DFT results

* ZrTe2 in P-3m1, Ta substituting for Zr, under +1.5% of biaxial strain in the (0001) plane, 11.1% Ta: r²SCAN N(E) within ~0.4 eV of EF 0.302 states/eV per atom
* IrGa3 in P4_2/mnm, Ir-site Mn (Mn_Ir), 25% Mn: GGA-PBEsol a-axis lattice constant 6.434 angstrom, c lattice constant 6.621 angstrom, average distance from the impurity site to the 8 nearest atoms 2.402 angstrom, per-atom volume change ΔV/V0 -2.097 %
* ordered Ge0.5Si0.5O2 in Cmmm: PW91 (remark: doubtful: it includes the strain energy of another functional's geometry) enthalpy of formation -2.17 eV per atom
* AgCuNiSn in Pmn2_1: GGA-PBE enthalpy of formation 0.00 eV per atom
* ordered YSc0.5In0.5N2 in Cm, (010) slab, 8.4 Å film: optB88-vdW ionization potential 3.34 eV
* Hf3Nb2Al3 in P6_3/mcm: GGA-PBE N(E) within ~0.4 eV of EF 0.713 states/eV per atom
* ordered TiSi0.875Ge0.125 in P2/m, Si-site Al (Al_Si) (site 5 of 5), 1 in 14: r²SCAN+D3(BJ) (remark: doubtful: it includes the strain energy of another functional's geometry) ΔE_sub 0.07 eV
* LaY3N4 in Pm-3m: r²SCAN (remark: doubtful: it includes the strain energy of another functional's geometry) enthalpy of formation -1.79 eV per atom
* SnSi4C5 in R3m, N substituting for C (site 4 of 5), 1 in 15: GFN1-xTB (tight binding) calculated largest eigenvalue gap in the neighborhood of the Fermi level 1.531 eV, calculated gap between the highest occupied and lowest unoccupied levels 0.000 eV
* MoW2O9 in Cmmm: GGA-PBE mean atomic volume 15.2 Å³ per atom
* ordered GaSb0.5P0.5 in P-4m2: GGA-PBEsol (remark: doubtful: the gap is so narrow that the bands may be crossed or inverted) calculated energy band gap 0.09 eV
* SnSi5C6 in C2, neutral native C interstitial (C_i), 36-atom cell: PBEsol+D3 total spin moment ms of the cell 1.998 Bohr magnetons, maximum site-projected spin moment 0.245 Bohr magnetons
* Li5TaO5 in C2/m, neutral Li vacancy (V_Li) (site 1 of 3), 33-atom cell, from the pure elements: r²SCAN (remark: doubtful: it includes the strain energy of another functional's geometry) formation energy E_f 5.06 eV
* NbWN2Cl2 in Cm, 2D sheet, 1 layer: PBE+D3(BJ) (remark: doubtful) work function 4.17 eV
* PtCuAl4 in I422: GGA-PBEsol N(E) within ~0.4 eV of EF 0.363 states/eV per atom
* KHS (potassium hydrosulfide) in P2_1/m, (010) slab, 4.9 Å film: GGA-PBE ionization potential 4.97 eV
* RbSrCl3 in Cmcm: GGA-PBE enthalpy of formation -2.34 eV per atom
* ordered Ba0.5Sr0.5Ti0.5Zr0.5O3 in F-43m: GGA-PBEsol a-axis lattice constant 8.098 angstrom
* Co2PtNiAl4 in P4/mmm: GGA-PBEsol enthalpy of formation -0.71 eV per atom
* ordered K0.5Na0.5AgSe in Cm: GGA-PBE average electron effective mass 0.20 m0
* YScInN3 in I4mm, neutral N vacancy (V_N) (next to 4 In, 1 Sc and 1 Y), 30-atom cell, from the pure elements: r²SCAN (remark: doubtful: it includes the strain energy of another functional's geometry) formation energy E_f 2.31 eV
* PdAu2 in Cmcm, (001) slab, 6.2 Å film: GGA-PBE surface energy per unit area 1.18 J m-2
* SnCSi22 in P1: r²SCAN enthalpy of formation 0.07 eV per atom
* AlB2-type molybdenum diboride, (11-20) slab, 10.6 Å film: r²SCAN work function 5.30 eV